| crystal | case | functional | Bader charge of the reacting W atom at the transition state [e] | Bader charge of the reacting O atom at the transition state [e] | Bader charge of the reacting Hf atom at the transition state [e] | Bader charge of the reacting C atom at the transition state [e] |
|---|---|---|---|---|---|---|
| clean tungsten (110) surface | reaction [C4H7O]* + HfCp2Me2 → Me* + [C4H7O]Hf(C5H5)2Me* (HfCp2Me2 = bis(cyclopentadienyl)dimethylhafnium) at a full inhibitor layer of butanal (bound by butanal → C4H7O* + ½ H2; 4.0 per nm²), less one molecule per cell,, cell footprint 1.48 nm² | r2SCAN+rVV10 | 0.52 | -1.19 | 2.15 | -0.45 |